When a P4/nmm InBi(001)/Pnma Ni2Si(001) stack is calculated with r²SCAN+rVV10, the work of separation per unit area is 1.63 J m-2, the d_min (film–substrate) is 2.54 Å and the work function of InBi minus that of Ni2Si is -0.0699 eV.
We ran r²SCAN+rVV10 on Mo(110) on MgO(001) (rock salt structure) (remark: this method failed a lab check: a work of adhesion's change between two substrates) and found that its interface separation energy is 0.990 J m-2, its Wad (capped at 2γ_metal) is 0.986 J m-2 and its wetting angle is 135 deg.
When F-43m ZnS(110) on R-3m KTbS2(10-11) is calculated with r²SCAN+rVV10 with HSE06 band edges (remark: 4f levels left out), the barrier height for holes going from ZnS to KTbS2 is -0.181 eV and the barrier height for electrons going from KTbS2 to ZnS is 0.0826 eV.
We ran r²SCAN+rVV10 on a P6_3/mmc AuSn(10-10)/P6_3/mmc PtSn(10-10) stack and found that its work of separation per unit area is 2.18 J m-2, its d_min (film–substrate) is 2.72 Å and its work function of AuSn minus that of PtSn is -0.254 eV.
When P6_3mc AlN(10-10) on Fm-3m PbSe(100) is calculated with r²SCAN+rVV10 with HSE06 band edges, the barrier height for holes going from AlN to PbSe is -2.18 eV and the barrier height for electrons going from PbSe to AlN is 3.15 eV.
When Pa-3 MgTe2(100) on I-42d CuAlTe2(110) is calculated with r²SCAN+rVV10 with HSE06 band edges, the barrier height for holes going from MgTe2 to CuAlTe2 is -0.361 eV and the barrier height for electrons going from CuAlTe2 to MgTe2 is -0.730 eV.
We ran r²SCAN+rVV10 with HSE06 band edges on P6_3/mmc Pm(0001) on top of P-4m2 CdZnTe2(112) [zincblende (110)] (remark: this method failed a lab check: a barrier's change between two metals on one substrate; 4f levels left out) and found that its electron barrier height is 0.233 eV and its hole barrier height is 1.30 eV.
When a Fm-3m Al(111)/P6/mmm ThIr5(10-10) stack is calculated with r²SCAN+rVV10, the work of separation per unit area is 4.04 J m-2, the d_min (film–substrate) is 2.35 Å and the work function of Al minus that of ThIr5 is -1.49 eV.
We ran r²SCAN+rVV10 on a P6_3/mmc Ti2AlC(0001)/Fm-3m HfN(100) stack and found that its work of separation per unit area is 2.64 J m-2, its d_min (film–substrate) is 2.64 Å and its work function of Ti2AlC minus that of HfN is 2.54 eV.
When an Im-3m Nb(110)/Fm-3m Ir(111) stack, fit 2 is calculated with r²SCAN+rVV10, the work of separation per unit area is 5.95 J m-2, the d_min (film–substrate) is 2.50 Å and the work function of Nb minus that of Ir is -0.909 eV.
We ran DFT (r2SCAN) on Tl3Zr on top of amorphous ZrO2 (remark: a learned potential made the glass) and found that its vacuum work function of the separated metal slab is 3.43 eV and its unrelaxed work of adhesion is 1.14 J m-2.
We ran r²SCAN+rVV10 on a Cmcm Pd3S(110)/Fm-3m Cu(111) stack, fit 2 and found that its work of separation per unit area is 2.52 J m-2, its d_min (film–substrate) is 2.41 Å and its work function of Pd3S minus that of Cu is 0.122 eV.
When Pm-3m LaAlO3(110) on F-43m AlSb(110) is calculated with r²SCAN+rVV10 with HSE06 band edges, the barrier height for holes going from LaAlO3 to AlSb is -3.52 eV and the barrier height for electrons going from AlSb to LaAlO3 is -0.206 eV.
We ran r²SCAN+rVV10 on I-42m Cu2WS4(001) on Fm-3m NaCl(100) and found that its work of separation per unit area is 0.259 J m-2, its d_min (film–substrate) is 2.99 Å and its interfacial dipole shift is -0.0474 eV.
When P4_2/mmc PtS(110) on Fm-3m MnO(100) is calculated with r²SCAN+rVV10 with HSE06 band edges, the barrier height for holes going from PtS to MnO is 0.829 eV and the barrier height for electrons going from MnO to PtS is -0.614 eV.
We ran r²SCAN+rVV10 on a vertical BiOCl/SnS2 heterostructure of monolayers and found that its interlayer binding energy per unit area is 11.6 meV/Å^2, its van der Waals gap is 3.35 Å and its dipole-induced potential step at the interface is -0.0361 eV.
When an I4_1md NbAs(103)/R-3m Ba3As2O8(01-12) stack is calculated with r²SCAN+rVV10 (remark: this method failed a lab check: work of separation), the work of separation per unit area is 0.770 J m-2.
When a vertical PtSTe/MoxW1−xS2 (x = 0.25) heterostructure of monolayers is calculated with HSE06 with r²SCAN's spin-orbit shift, the theoretical Eg(Mo0.25W0.75S2) is 2.05 eV and the theoretical Eg(PtSTe) is 1.23 eV.
When a Pm-3m RuAl(110)/Ia-3 Gd2O3(110) stack is calculated with r²SCAN+rVV10, the d_min (film–substrate) is 1.84 Å and the interfacial dipole shift is 2.32 eV.
We ran r²SCAN+rVV10 on a Fm-3m Pt(100)/F-43m ZnTe(100) stack and found that its d_min (film–substrate) is 2.48 Å and its interfacial dipole shift is -0.0625 eV.
We ran r²SCAN+rVV10 on a Cmc2_1 Rb2S3(010)/Cm AlGa3N4(010) [wurtzite (11-20)] stack and found that its work of separation per unit area is 0.969 J m-2, its d_min (film–substrate) is 1.72 Å and its interfacial dipole shift is -0.206 eV.
When P6_3mc BeO(10-10) on Fm-3m MgSe(100) is calculated with r²SCAN+rVV10 with HSE06 band edges, the barrier height for holes going from BeO to MgSe is -3.45 eV and the barrier height for electrons going from MgSe to BeO is 3.60 eV.
When a R-3 NiTiO3(0001)/F-43m InP(111)B stack is calculated with r²SCAN+rVV10, the work of separation per unit area is 1.40 J m-2, the d_min (film–substrate) is 2.10 Å and the interfacial dipole shift is -0.400 eV.
When the Ge(001)/CoSi2 interface is calculated with r²SCAN with HSE06 band edges, the electron barrier height is 0.648 eV and the hole barrier height is 0.00491 eV.